crystal; system; method; remark; result
hydroxylated monoclinic HfO2(-111), with 2.3 terminal OH and 2.3 bridging OH per nm²; Cl atom (bonded to Hf of the surface) of reacted PCl3 (split into Cl2P (on Hf and O) and Cl (on Hf)), coverage 0.76 per nm²; r2SCAN ΔSCF on r2SCAN+rVV10 geometries; "not checked against measurements; other products may be lower"; "Cl 2p3/2 core-level shift (CLS) from the line of Cl bound to P in gas-phase PCl3 -3.61 eV; ΔBE_initial(Cl 2p3/2) vs. Cl bonded to P in PCl3(g) -2.46 eV; final-state component ΔE_final of the Cl 2p3/2 shift from Cl bonded to P in PCl3 gas -1.15 eV"
hydroxylated wurtzite ZnO(10-10), with 3.0 terminal OH, 3.0 bridging OH and 3.0 H2O per nm²; "Cl atom (in Cl3Si; bonded to Si; one of 3 alike) of the adsorbed product of the step O-H* + SiCl4 → O-SiCl3* + HCl, coverage 0.75 per nm²"; PBEsol ΔSCF on r2SCAN+rVV10 geometries; "not checked against measurements; the product may have lower forms"; Cl 2p3/2 core-level shift (CLS) from the line of Cl bound to Si in gas-phase SiCl4 -1.99 eV